Crystal  Space group  System  Functional  Remark  Result
antiperovskite Ca3SnO  Pm-3m  +1.5% biaxial strain in the (110) plane  OFR2  doubtful: the gap is so narrow that the bands may be crossed or inverted  calculated E$_{gap}$ 0.08 eV
In$_{2}$PSb  P$\bar{4}$m2  at 4.5 GPa  DFT (r2SCAN)  -  a 5.394 Å; lattice parameter c 3.133 Å; density 6.964 g cm⁻³; mean NN distance 2.780 Å; shortest In–neighbor distance in the first coordination shell 2.724 Å; maximum first-shell bond length around indium 3.325 Å